Simulation summary

Within PET-OMAD-S+D3(BJ) (machine-learned potential), a (11-20) slab of sodium copper chloride NaCuCl$_{2}$ [#156] (6.1 Å film) is found to have a surface energy of 0.20 J/m².
A (10-10) slab of CsNiCl3-type cesium cadmium tribromide (13.7 Å film) was studied in revPBE, where its electron affinity equals 2.32 eV.
A (010) slab of ordered Hf$_{0.8}$Zr$_{0.2}$N [#71] (6.8 Å film) was studied in DFT-PBE, where its work function equals 2.25 eV.
Si$_{\mathrm{Sb}}$ in CdSbS$_{2}$Br [#12] (25% Si) was studied in DFT-PBEsol, where its lattice constant a equals 12.81 Å, its lattice constant b equals 3.861 Å, its lattice constant c equals 9.533 Å, its mean distance from the doped site to its 5 nearest neighbours equals 2.499 Å and its change in volume per atom equals -1.298 %.
As$_{\mathrm{Sn}}$ (site 1 of 2) in Ag$_{2}$CuSn intermetallic [#25] (12.5% As) was studied in DFT-PBE, where its lattice constant a equals 4.672 Å, its lattice constant b equals 5.999 Å, its lattice constant c equals 5.076 Å, its mean distance from the doped site to its 12 nearest neighbours equals 2.902 Å and its change in volume per atom equals -0.739 %.
Within PET-MAD-S 1.6 (machine-learned potential), ordered Hf$_{0.5}$Ti$_{0.5}$Si$_{2}$ [#38] is found to have a shear modulus (Hill average) of 97.06 GPa and a Young's modulus (Hill average) of 233.3 GPa.
Cu$_{\mathrm{Cd}}$ (3-fold site) in Cd$_{2}$AsCl [#156] (under -1.2% of biaxial strain in the (0001) plane (on the ordered crystal's own axes), 5.56% Cu) was studied in DFT-PBE, where its lattice constant a equals 4.454 Å, its lattice constant c equals 7.173 Å, its mean distance from the doped site to its 3 nearest neighbours equals 2.347 Å and its change in volume per atom equals 0.044 %.
Co$_{2}$PtNiAl$_{4}$ intermetallic [#38] was studied in DFT-PBE, where its net moment equals 0.22 μB per atom.
Ag$_{\mathrm{Au}}$ in titanium cobalt gold germanide Ti$_{2}$CoAuGe$_{2}$ [#31] (1 in 4) was studied in DFT-PBEsol, where its substitution energy equals 0.52 eV.
Within DFT-PBE, Li2TaO2 [P-3m1] is found to have a density of states within about 0.4 eV of the Fermi level of 0.163 states/eV per atom.
ordered SnS$_{1.5}$Se$_{0.5}$ [#156] was studied in PBE+D3(BJ), where its lattice constant a equals 3.710 Å and its lattice constant c equals 11.77 Å.
A (001) slab of orthorhombic Ag$_{3}$Sn (5.3 Å film) was studied in DFT-PBE, where its calculated band gap equals 0.00 eV. When bulk Ag3Sn (Pmmn) is measured, the band gap is 0 eV (a metal, no gap).